Calculated properties

Crystal  Case  Theory  Remark  Result
pristine ruthenium (0001) substrate  N atom (bonded to 2 H and C, and to Ru of the surface) of intact adsorbed tBuNH2, coverage 0.99 per nm²  r2SCAN ΔSCF on r2SCAN+rVV10 geometries  not checked against measurements  core-level N 1s binding-energy shift (relative to N bonded to 2 H and C in gaseous tBuNH2, after adding the adsorbate-free surface's work function) 0.05 eV; initial-state part of the N 1s shift (relative to N bonded to 2 H and C in gaseous tBuNH2, after adding the adsorbate-free surface's work function) 3.11 eV; final-state (screening) part of the N 1s shift (relative to N bonded to 2 H and C in gaseous tBuNH2, after adding the adsorbate-free surface's work function) -3.06 eV
OH-terminated amorphous SiO2 (4.1 OH nm⁻²)  N atom (in C8H25N4Sn; bonded to 2 C and Sn; one of 2 alike) of reacted Sn(NMe2)4 (turned into C8H25N4Sn (with H from the slab, on O)), coverage 0.69 per nm²  r2SCAN ΔSCF on r2SCAN+rVV10 geometries  not checked against measurements; one small patch, and a learned potential made the glass; the surface is metastable, as it has a lower form; other products may be lower  shift in N 1s binding energy from that of N bonded to 2 C and Sn in tetrakis(dimethylamido)tin(IV) vapour -0.16 eV; initial-state shift ΔE_init(N 1s) relative to N bonded to 2 C and Sn in a free Sn(NMe2)4 molecule 0.43 eV; final-state (screening) part of the N 1s shift (relative to N bonded to 2 C and Sn in gaseous Sn(NMe2)4) -0.59 eV
clean (0001) surface of β-Si3N4  N atom (bonded to 3 H, and to Si of the surface; donating 2 H bonds to N) of intact adsorbed NH3, coverage 0.67 per nm²  HSE06 ΔSCF on r2SCAN+rVV10 geometries  not checked against measurements; the surface is metastable, as it has a lower form  XPS chemical shift of N 1s vs. N bonded to 3 H in NH3(g) 0.85 eV
hydroxylated (-111) surface of monoclinic HfO2 with 2.3 terminal and 2.3 bridging OH groups per nm²  N atom (bonded to 2 H and C, and to Hf of the surface) of intact adsorbed (3-aminopropyl)triethoxysilane, coverage 0.76 per nm²  HSE06 ΔSCF on r2SCAN+rVV10 geometries  not checked against measurements; partly dissociated, with a bond stretched by over 18%; a bond of the surface opens  core-level N 1s binding-energy shift (relative to N bonded to 2 H and C in gaseous APTES) 0.47 eV